{"formula": "InScYN3 (110) surface", "sg": "I4mm, #107", "case": "9.4 Å thick layer", "xc": "DFT-PBEsol", "mean distance to the nearest neighbour [Å]": 2.233, "distance between the film's outermost nuclei [Å]": 7.144, "shortest distance between two atoms [Å]": 2.140}
{"formula": "AlB2P3", "sg": "P3m1", "case": "(11-20) surface, 5.1 Å film", "xc": "DFT-PBE", "mean distance to the nearest neighbour [Å]": 2.007, "distance between the film's outermost nuclei [Å]": 4.350, "shortest distance between two atoms [Å]": 1.928}
{"formula": "orthorhombic CoP (001) surface", "case": "5.5 Å thick layer", "xc": "DFT-PBEsol", "mean distance to the nearest neighbour [Å]": 2.179, "distance between the film's outermost nuclei [Å]": 4.519, "shortest distance between two atoms [Å]": 2.163}
{"formula": "Sn8CuAu (010) surface", "sg": "C222, #21", "case": "17.4 Å thick layer", "xc": "DFT-PBEsol", "mean distance to the nearest neighbour [Å]": 2.743, "distance between the film's outermost nuclei [Å]": 14.34, "shortest distance between two atoms [Å]": 2.674}